We ran r²SCAN+rVV10 on Mo_Zr in ZrSe3 in P2_1/m (1 in 12) (remark: doubtful: the moment doesn't fit the electron count, so bands are partly filled on this k-mesh) and found that its M_tot per cell is 1.269 Bohr magnetons and its largest atomic spin magnetic moment is 0.910 Bohr magnetons. When Mo_Se^0 (next to 2 Mo and 1 W) in WMoS2Se2 in Pmm2 (24-atom cell) is calculated with rVV10, the M_tot per cell is 2 Bohr magnetons and the largest atomic spin magnetic moment is 1.476 Bohr magnetons. We ran WC on Cd_Te^0 in Cd3S2Te in P6_3mc (48-atom cell) (remark: doubtful) and found that its M_tot per cell is 0.002 Bohr magnetons. We ran r²SCAN on Sb_Br^0 in Sr3SbBr3 in Pm-3m (28-atom cell) (remark: doubtful: the moment doesn't fit the electron count, so bands are partly filled on this k-mesh) and found that its M_tot per cell is 1.879 Bohr magnetons and its largest atomic spin magnetic moment is 0.495 Bohr magnetons. We ran MGGAC on Ir_W in WO3 in P4/nmm (1 in 8) and found that its M_tot per cell is 3 Bohr magnetons and its largest atomic spin magnetic moment is 1.303 Bohr magnetons. When Vac_K^0 in KNa2AsI6 in R3 (40-atom cell) is calculated with TASK, the M_tot per cell is 1 Bohr magnetons and the largest atomic spin magnetic moment is 0.057 Bohr magnetons. When Y_Sr in BaSrTiS4 in P2_1/m (1 in 4) is calculated with GGA-PBEsol (remark: doubtful: the moment doesn't fit the electron count, so bands are partly filled on this k-mesh), the M_tot per cell is 0.849 Bohr magnetons and the largest atomic spin magnetic moment is 0.212 Bohr magnetons. We ran r²SCAN on Sb_S (next to 1 Li) in Li2ThTl2S4 in C2/m (1 in 16) and found that its M_tot per cell is 1 Bohr magnetons and its largest atomic spin magnetic moment is 0.372 Bohr magnetons.